DFT results

Calculations on a Zn atom (bonded to 4 O; to 5 O without the defect; 3.23 Å from the defect) at an O vacancy holding one H (charge -1; as H on metal; the missing O was bonded to 3 Ga; nearest metals Ga at 1.8 Å, Ga at 2.0 Å, Ga at 2.3 Å, In at 2.8 Å and Ga at 2.9 Å) in In-Ga-Zn oxide (amorphous, 1:4:1 metal atomic ratio) with r2SCAN meta-GGA (remark: not checked against measurements; a learned potential made the glass; metals trap two of the electrons, and in HSE06 such forms are almost never as stable as charge +1; includes a lasting rearrangement of the glass; without the cell's charged background, about 0.2 eV higher per unit of positive charge; with the core hole its sign may differ) yield a Zn 1s binding energy shift in the initial-state approximation, relative to the Zn mean in the pristine film of 0.37 eV and an initial-state Zn 1s core-level binding energy shift relative to the same atom in the defect-free structure of 0.29 eV.
Calculations on Ge substituting for In (GeIn) in wurtzite indium nitride (charge +1, no free-carrier scattering, 1e20 defects/cm³) with PBEsol (partly with r2SCAN force constants) + T-matrix and Boltzmann transport (remark: the same calculation in r2SCAN missed its lab check on dopants that give free carriers; the defect's scattering is probably a little low; the host's gap nearly or wholly closes in this functional) yield a mean phonon scattering rate at 0.5 THz due solely to defect-induced IFC changes of 0.0090 ns⁻¹, a mean phonon scattering rate at 1 THz due solely to defect-induced IFC changes of 0.14 ns⁻¹, a mean phonon scattering rate at 1.5 THz due solely to defect-induced IFC changes of 0.75 ns⁻¹, a mean phonon scattering rate at 2 THz due solely to defect-induced IFC changes of 2.8 ns⁻¹, a mean phonon scattering rate at 3 THz due solely to defect-induced IFC changes of 24 ns⁻¹ and a mean phonon scattering rate at 4 THz due solely to defect-induced IFC changes of 32 ns⁻¹.
With r2SCAN meta-GGA, we obtain for O interstitial in 1:2:1 (In:Ga:Zn) amorphous In-Ga-Zn oxide (at a site where it rests at charge 0 as a peroxide ion, with O bonded to Ga at 1.93 Å, Zn at 2.11 Å, and O bonded to Ga at 1.93 Å, In at 2.23 Å) (remark: a learned potential made the glass; not checked against measurements, and a related check on crystals missed; a single hole may be bound too weakly; one site in one model) a U_eff of 0.00 eV.
Calculations on the recoil ejection of F from the surface of initially bare Si(100), with buckled dimers (p(2×2)), then modified (added HF: 1.7 per nm²) (kick along the outward normal to the F atom, which has 1 F-Si bond to the surface and is outermost, 1.18 nm² cell at 0 K, one trajectory after a recoil of 6.825 eV) with r2SCAN molecular dynamics yield a net potential-energy increase ΔEp after 6.76 fs of 1.56 eV, a net potential-energy increase ΔEp after 14.83 fs of 3.21 eV, a net potential-energy increase ΔEp after 23.83 fs of 4.30 eV, a net potential-energy increase ΔEp after 35.83 fs of 5.12 eV and a net potential-energy increase ΔEp after 49.33 fs of 5.53 eV.
With ωB97X-D3(BJ), we obtain for gaseous Ir(acac)⁺ (doublet, cation of: (acetylacetonato)iridium) an E_ZPE of 3.106 eV.
With GGA-PBEsol, we obtain for hexagonal dinickel silicide (r2SCAN structure) (remark: the lattice has imaginary phonons at 295 K in one or more functionals) an average carrier speed at the Fermi level of 5.10 ×10⁵ m/s.
With HSE06 ΔSCF on r2SCAN+rVV10 geometries, we obtain for an F atom (bonded to Al of the surface) of intact adsorbed SF4 on amorphous Al2O3 surface with OH at an areal density of 7.2 nm⁻² (coverage 0.90 per nm²) (remark: not checked against measurements; one small patch, and a learned potential made the glass; the surface is metastable, as it has a lower form; partly dissociated, with a bond stretched by over 18%; at best metastable, as a reacted form is lower) a shift in fluorine 1s binding energy from that of fluorine bonded to sulfur at a distance of 1.66 Å in SF4 vapour of -2.15 eV.
Calculations on a defect pair of a B vacancy and Al substituting for B (VB–AlB) in boron nitride (F-43m, cubic) (in the lowest form on its migration path) with HSE06 hybrid DFT (remark: a rival form or path lies close; not checked against measurements) yield a lowest of the three principal elastic dipole components, charge -3, Fermi level pinned to the VBM (positive = lattice dilation) of 21.0 eV, an intermediate principal value of the elastic dipole tensor (positive = expansive) for charge state -3, Fermi level at the VBM of 32.0 eV and a highest principal component of the elastic dipole tensor, P_max (charge state -3, Fermi level at the valence band maximum, positive for expansion of the host) of 36.4 eV.
Calculations on the gas-phase reaction YCp2H → YCp2 + H with a collision-limit estimate on PBE0-D3(BJ) (remark: not checked against measurements) yield an upper bound on log10(k∞/s⁻¹) at 200 °C of -16.8, an upper bound on log10(k∞/s⁻¹) at 300 °C of -11.1 and an upper bound on log10(k∞/s⁻¹) at 400 °C of -7.0.
Calculations on an adlayer of atomic P on Si-terminated Mo3Si(110) (1.35 nm² cell) with rev-vdW-DF2 (remark: not checked against measurements) yield an adlayer formation energy per adsorbate at 0.7/nm², with gaseous PH3 and H2 as reference states of -1.32 eV, an adlayer formation energy per adsorbate at 3.0/nm², with gaseous PH3 and H2 as reference states of -1.33 eV, an adlayer formation energy per adsorbate at 5.9/nm², with gaseous PH3 and H2 as reference states of -1.07 eV, an adlayer formation energy per adsorbate at 8.9/nm², with gaseous PH3 and H2 as reference states of -0.99 eV, an adlayer formation energy per adsorbate at 10.3/nm², with gaseous PH3 and H2 as reference states of -0.89 eV and an adlayer formation energy per adsorbate at 11.8/nm², with gaseous PH3 and H2 as reference states of -0.78 eV.
Calculations on the reaction Si-OH + HF → Si-F + H2O of one molecule with one Si-OH bond in amorphous SiO2 with one OH group to six Si (modelled as Si36O75H6) (at one 1.61 Å bond picked as typical, with the attacked Si bonded to 4 O, and the leaving O to 1 H and 1 Si at an angle of 124° to the bond) with PBE0-D3(BJ) on r2SCAN+rVV10 geometries (remark: the glass is a bond-switching model; the highest of 2 saddles) yield a computed gamma-point energy gap of the simulation cell at the TS geometry of 8.18 eV.
Calculations on the gas-phase dissociative ionization e⁻ + ZnEtBr → ZnBr + C2H5⁺ + 2 e⁻ with PBE0-D3(BJ)//ωB97X-D3(BJ) (remark: not checked against measurements) yield a thermodynamic threshold energy at 0 K of 10.92 eV.